First-principles data

Q: What does DFT-r2SCAN give for Cs$_{2}$ZnSiO$_{4}$ [Cmc2$_{1}$, orthorhombic]?
A: The formation energy per atom is -2.3 eV per atom.